formula, space group, case, functional, result
Sr₂Cd₂As₃, C2/m, -, SevenNet-l3i5 (machine-learned potential), volume 27.1 Å³ per atom
Cu3Au-type HfIr₃, -, -, DFT-LDA, elastic constant C44 236.7 GPa; Poisson's ratio (Hill average) 0.269; longitudinal speed of sound in a polycrystal 5.141 km/s; transverse speed of sound in a polycrystal 2.888 km/s; elastic Debye temperature 389.6 K
Zn₄Hg₃Se₃Te₄, R3m, -2% isotropic strain within the (0001) plane, DFT (PBEsol), "energy relative to the unstrained cell 6.159 meV/atom; mean in-plane stress, positive in tension -1.712 GPa"
AgNa₂AsS₄, Pmn2₁, in the AgCu₂AsS₄ lattice, r2SCAN meta-GGA, mean distance to the nearest neighbour 2.325 Å; mean distance from the Na site to its 4 nearest neighbours 2.723 Å